1. gas-phase dissociation WCl5(OiPr)⁺ → WCl5⁺ + OiPr: ωB97M-V//ωB97X-D3(BJ) (remark: not checked against measurements; the ion is at best metastable) dissociation energy at 0 K 2.00 eV